First-principles data

When the reaction N-SiH(NMe2)2* + H → N-SiH(NMe2)(NMeCH2)* + H2 (hydrogen abstraction by a radical; following N-H* + SiH(NMe2)3 → N-SiH(NMe2)2* + HNMe2; the grafted Si is bonded to one NH of the surface) on β-Si3N4(0001) substrate with reactive-site densities of 6.0 NH2/nm² and 6.0 NH/nm² (1.50 nm² cell) is calculated with HSE06-D3(BJ)//r²SCAN+rVV10 (remark: not checked against measurements), the ΔE_ads before reaction (negative if bound) is 0.05 eV, the E_rxn (separated products vs. separated reactants) is -0.43 eV, the pre-desorption reaction energy, from separated reactants to adsorbed products is -0.49 eV and the energy needed to release the adsorbed product into the gas phase is 0.05 eV.

When the Mo (bcc) grain boundary (Σ3, twist, (110) plane) with Nb solute (one solute atom per 0.84 nm²) is calculated with r²SCAN (remark: only its sign was checked against measurements), the Rice-Wang change in cleavage work per impurity atom (negative when embrittling), impurity at its minimum-energy site on either cleaved surface is -0.24 eV and the change in work of separation per unit area (solute at its most stable site on either fracture surface) is -0.05 J/m2.

When an isolated pair of neutral Rb and Ru atoms (lowest electronic state found, spin-unrestricted) is calculated with scalar-relativistic CCSD(T) (remark: unlike r2SCAN's), the net unpaired electron count at an internuclear distance of 2.2 Å is 1.

We ran r²SCAN-D4//ωB97X-D3(BJ) on gaseous TaBr4 (name: tantalum tetrabromide) (remark: not checked against measurements) and found that its vertical ionization energy is 7.03 eV, its IE_ad is 6.76 eV, its vertical first electron affinity is 1.75 eV, its adiabatic electron affinity (EA_a) is 1.98 eV and its anion vertical detachment energy is 2.31 eV.

When 3-layer MoSe2 with AbA CaC AbA stacking (sites lettered from the bottom, anions in capitals, doped by two symmetric gates, carriers at 300 K, atoms held fixed) is calculated with rev-vdW-DF2 (remark: not checked against measurements), the fractional carrier population of layer 1 from the bottom at a p-type doping of 0.3×10¹³ cm⁻² is 0.22, the fractional carrier population of layer 2 from the bottom at a p-type doping of 0.3×10¹³ cm⁻² is 0.56, the fractional carrier population of layer 3 from the bottom at a p-type doping of 0.3×10¹³ cm⁻² is 0.22, the fractional carrier population of layer 1 from the bottom at an n-type doping of 0.3×10¹³ cm⁻² is 0.23, the fractional carrier population of layer 2 from the bottom at an n-type doping of 0.3×10¹³ cm⁻² is 0.54 and the fractional carrier population of layer 3 from the bottom at an n-type doping of 0.3×10¹³ cm⁻² is 0.23.

We ran r²SCAN+rVV10 on a polar o-phase (Pca21) HfO2 (011) film with 8 layers of metal ions and vacuum on both sides (polar axis c, in-plane lattice relaxed, with areas as cut, with 1 × (OH⁻ added on the positive face and H⁺ added on the negative face) per 37 Å² cell) (remark: not checked against measurements) and found that its effective coordination number in cation layer 7, counted from the positively polarized surface is 6.8 and its effective coordination number in cation layer 8, counted from the positively polarized surface is 5.3.

We ran r²SCAN with HSE06 band edges + a polaron self-interaction correction on B on the Ga site (BGa) in β-gallium oxide (space group C2/m) (on the 4i site with 4 O neighbours at a mean 1.85 Å) (remark: the host's gap may be too narrow) and found that its ε(+/0) − Ev is 1.00 eV and its Ec − ε(+/0) is 3.20 eV.

We ran HSE on a vacancy of O next to a vacancy of O in cubic Y2O3 (space group Ia-3) (in its lowest form at each charge) (remark: the supercell may bias an open shell's anisotropy; not checked against measurements) and found that its lowest eigenvalue of the elastic dipole tensor in charge state -1, with the Fermi level at the VBM (positive for lattice expansion) is 2.5 eV, its elastic dipole P_mid (intermediate eigenvalue, positive for outward expansion of the crystal), charge -1, EF = VBM is 4.6 eV and its maximum eigenvalue of the elastic dipole tensor Pij for q = -1 and EF = E_VBM (positive = expansive) is 4.9 eV.